[SOGGA] LaZrCu (space group Cmcm, orthorhombic), (001) surface plane, 7.4 Å thin film: DOS within ~0.2 eV of E_F = 1.465 states/eV per atom
[HSE03] Hf3Pt2PdZnIn2 (space group Amm2), (010) surface, 12.9 Å film: DOS within ~0.2 eV of E_F = 0.515 states/eV per atom
[PBEsol] Ba2Sr6Ca (space group C2/m, monoclinic), (100) surface plane, 12.6 Å thin film (remark: doubtful): DOS within ~0.2 eV of E_F = 1.606 states/eV per atom
[SCAN+rVV10] ZrIrSi (space group Pnma, orthorhombic), (100) surface plane, 13.0 Å thin film: DOS within ~0.2 eV of E_F = 0.612 states/eV per atom